Calculated properties

| Compound | Case | Theory | Remark | E<sub>ads</sub> (negative for stable adsorption) [eV] |
|---|---|---|---|---|
| CH<sub>4</sub> adsorbed on silanol-terminated α-quartz SiO<sub>2</sub>(0001), 9.7 geminal Si–OH nm⁻² | coverage 0.70 × 10¹⁴ cm⁻², molecular state | CCSD(T)-corrected RPA+rSE//r²SCAN+rVV10 | this method missed its lab check | -0.11 |